BaCdAsF (space group #129) (under uniaxial strain of +3% in the [001] direction) was studied in DFT (LDA), where its mean electron effective mass equals 0.25 electron masses.
BaAlSiH (space group P3m1) (+1% biaxial strain in the (0001) plane, other dimensions held) was studied in revPBE, where its mean electron effective mass equals 0.32 electron masses.
Within DFT (PBEsol), GaAl2B2As5 (space group #44) (under uniaxial strain of -1% in the [100] direction) (remark: doubtful: the gap is so narrow that the bands may be inverted) is found to have a mean electron effective mass of 0.36 electron masses.
PbSi5Ge5C (space group #8) was studied in LAK, where its mean electron effective mass equals 0.10 electron masses.
In the lab, BP (F-43m) shows an electron mass of 0.67 m_e (zincblende, 300 K). Within GFN1-xTB (tight binding), zincblende BP is found to have a mean electron effective mass of 0.52 electron masses.
Within DFT (LDA), Al4PAs3 (space group #25) ((001) plane strained biaxially by +3%, remaining dimensions unchanged) (remark: doubtful) is found to have a mean electron effective mass of 0.29 electron masses.
Within SCAN, In3YAl2N6 (space group #8) is found to have a mean electron effective mass of 0.17 electron masses.
BaSrHf2O6 (space group #123) (under biaxial strain of -1% in the (001) plane) was studied in DFT (PBEsol), where its mean electron effective mass equals 0.48 electron masses.
Within PBE+D3(BJ), In4Se3S (space group #156) is found to have a mean electron effective mass of 0.09 electron masses.
Within DFT (LDA), CdZnTe2 (space group P-4m2) (-3% biaxial strain in the (001) plane) is found to have a mean electron effective mass of 0.05 electron masses.
SrMgO2 (space group #62) was studied in DFT (PBEsol), where its mean electron effective mass equals 0.36 electron masses.
Zn5S3Se2 (space group #160) was studied in PBEsol+D3(BJ), where its mean electron effective mass equals 0.15 electron masses.
2H-WSSe (under biaxial strain of +2% in the (0001) plane) was studied in DFT (r2SCAN) (remark: doubtful), where its mean electron effective mass equals 0.54 electron masses.
Within PBE+D3, Ca3PCl3 (space group Pm-3m) (on the lattice of Ca3AsCl3) is found to have a mean electron effective mass of 0.47 electron masses.
Within DFT (PBEsol), BaNi2As2O8 (space group #148) (remark: doubtful) is found to have a mean electron effective mass of 4.30 electron masses.
Within BLYP+D3, MgZn3O4 (space group #25) (under biaxial strain of -1.5% in the (001) plane) is found to have a mean electron effective mass of 0.22 electron masses.
AlB4N5 (space group #160) (under biaxial strain of +2% in the (10-10) plane) was studied in DFT (PBEsol), where its mean electron effective mass equals 0.51 electron masses.
Within DFT (PBE), YNbO4 (space group #115) (remark: doubtful) is found to have a mean electron effective mass of 0.63 electron masses.
GeSi2N4 (space group #11) (under biaxial strain of -1.5% in the (001) plane) was studied in GFN1-xTB (tight binding), where its mean electron effective mass equals 0.90 electron masses.
Pb4SSe2Te (space group R3m) (-1% biaxial strain in the (0001) plane) was studied in DFT (PBE), where its mean electron effective mass equals 0.14 electron masses.
In4Ga4S3Se5 (space group #156) ([1-100], [0001] shear strain component = +4.5%) was studied in RPBE+D3, where its mean electron effective mass equals 0.14 electron masses.
Cd3ZnS4 (space group #8) was studied in DFT (PBEsol), where its mean electron effective mass equals 0.13 electron masses.
SnF4 (space group #139) ((001) plane strained biaxially by +1.6%, remaining dimensions unchanged) was studied in SCAN, where its mean electron effective mass equals 0.58 electron masses.
Within r2SCAN+D3(BJ), InGa2Al2As5 (space group #8) is found to have a mean electron effective mass of 0.08 electron masses.